Simulation summary

When the isolated neutral Ta–Pb diatomic system (lowest electronic state found, interaction energy divided by the bare nuclear Coulomb repulsion) is calculated with scalar-relativistic r2SCAN (remark: not checked against measurements), the screening function (0.45 Å apart) is 0.0411, the screening function (0.5 Å apart) is 0.0319, the screening function (0.6 Å apart) is 0.0197, the screening function (0.7 Å apart) is 0.0127, the screening function (0.8 Å apart) is 0.00846 and the screening function (0.9 Å apart) is 0.00574.